IrTa₂ (I4/mmm) was studied in DFT (r2SCAN), where its V/N equals 16.8 Å3/atom.